First-principles data

polar orthorhombic (Pca21) Hf0.5Zr0.5O2 with Al on 12.5% of the cation sites and Nb on 12.5% of the cation sites, stress-free, one quasi-random Hf12Zr12Al4Nb4O64 cell / PBEsol (remark: not checked against measurements) / orientationally averaged ε∞ 5.33
polar orthorhombic Hf0.5Zr0.5O2 with Ge substituting for 6.25% of the cations, stress-free, Hf15Zr15Ge2O64 SQS supercell, one configuration / PBEsol (remark: not checked against measurements) / orientationally averaged ε∞ 5.29
P21/c-phase ZrO2 with 6.25% of cation sites Gd, 3.12% of cation sites Ce and 1.56% of O sites vacant to compensate charge, stress-free, Zr29Gd2CeO63 SQS supercell, one configuration / r2SCAN (remark: not checked against measurements) / orientationally averaged ε∞ 4.86
polar orthorhombic (Pca21) Hf0.5Zr0.5O2 with Nd on 18.8% of the cation sites and compensating vacancies on 4.69% of the O sites, stress-free, one quasi-random Hf13Zr13Nd6O61 cell / r2SCAN (remark: not checked against measurements; the polar phase is strongly distorted) / orientationally averaged ε∞ 4.72
Gd,Sc-codoped t-Hf0.5Zr0.5O2 (P42/nmc) with 6.25% Gd and 6.25% Sc on the cation sublattice and 3.12% of O sites vacant for charge compensation, stress-free, Hf14Zr14Gd2Sc2O62 SQS supercell, one configuration / LDA (remark: not checked against measurements) / orientationally averaged ε∞ 5.29
tetragonal (P42/nmc) HfO2 with La on 12.5% of the cation sites and Ta on 12.5% of the cation sites, stress-free, one quasi-random Hf24La4Ta4O64 cell / PBEsol (remark: not checked against measurements; the tetragonal cell is distorted, and is tetragonal only on average) / orientationally averaged ε∞ 5.21
polar o-HfO2 co-doped on the cation sublattice with Y (6.25%) and Ta (6.25%), stress-free, Hf28Y2Ta2O64 SQS supercell, one configuration / HSE06 (remark: not checked against measurements) / orientationally averaged ε∞ 4.44
orthorhombic Pca2_1 Hf0.5Zr0.5O2 with Al and Y on 6.25% and 6.25% of the cation sites and compensating V_O on 3.12% of the O sites, stress-free, Hf14Zr14Al2Y2O62 SQS supercell, one configuration / r2SCAN (remark: not checked against measurements) / orientationally averaged ε∞ 4.70